Simulation summary

r²SCAN predicts that a Re$_{\mathrm{i}}$ center in nickel disilicide (Fm$\bar{3}$m) has a partial charge on rhenium from Bader analysis of -0.61 e, a magnetic moment on the Re atom of 0 μB, an Ω$_{rel}$ of 13.2 Å^3, a minimum Re-Si distance of 2.48 Å and a minimum Re-Ni distance of 2.73 Å.